Calculated properties

Calculations on LaNb2O6 in Pmma, orthorhombic with r2SCAN (remark: the magnetic order is undecided) yield a largest atomic moment of 0.10 μB, a magnetisation of 0.04 T, a size of the spin polarisation at Fermi level of 51 % and a lead of parallel spins over the best other order of 1 meV per magnetic atom.
With PBE, we obtain for TiTaO4 in Cmmm a largest atomic moment of 0.41 μB, a magnetisation of 0.13 T, a size of the spin polarisation at Fermi level of 67 % and a lead of parallel spins over the best other order of 9 meV per magnetic atom.
With r²SCAN+U, we obtain for LiCo2F6 in P42nm, tetragonal a largest atomic moment of 3.12 μB, a magnetisation of 0.00 T and a lead of parallel spins over the best other order of -36 meV per magnetic atom.
With r²SCAN+U, we obtain for K2MnAuBr6 in P21/c a largest atomic moment of 4.37 μB, a magnetisation of 0.15 T and a lead of parallel spins over the best other order of 52 meV per magnetic atom.
With r2SCAN, we obtain for CuCrO(PO4) in C2/c, monoclinic a largest atomic moment of 2.40 μB, a magnetisation of 0.28 T and a lead of parallel spins over the best other order of -42.3 meV per magnetic atom.
With r²SCAN+rVV10, we obtain for Tl2Cu3O4 in C2/m, monoclinic a largest atomic moment of 0.61 μB, a magnetisation of 0.00 T and a lead of parallel spins over the best other order of -41 meV per magnetic atom.
Calculations on Zr5Al3 in I4/mcm, tetragonal with r2SCAN yield a largest atomic moment of 0.36 μB, a magnetisation of 0.18 T, a size of the spin polarisation at Fermi level of 31 % and a lead of parallel spins over the best other order of 0.0 meV per magnetic atom.
With r²SCAN+rVV10, we obtain for KVTe2 in P-3m1, trigonal (remark: the magnetic order is undecided) a largest atomic moment of 2.23 μB, a magnetisation of 0.20 T, a size of the spin polarisation at Fermi level of 92 % and a lead of parallel spins over the best other order of 2 meV per magnetic atom.